First-principles data

Q: What does r2SCAN meta-GGA give for LaNi$_4$Sb$_2$ (P4$_2$/mnm, No. 136)?
A: The N(E$_F$) including spin-orbit coupling is 0.81 per eV per atom.

Task: estimate the r2SCAN+rVV10 result for PbAc$_2$I$_2$ (R$\bar{3}$m, No. 166).
Answer: minimum Pb–Ac interatomic distance 3.35 angstrom and minimum Ac–I interatomic distance 3.44 angstrom